DFT results

Calculations on sodium tetrafluoroaurate (P4/mbm) (element: Na) with PBEsol, harmonic yield a one-dimensional root mean square displacement of sodium atoms at 298 K (PBEsol) of 0.158 Å.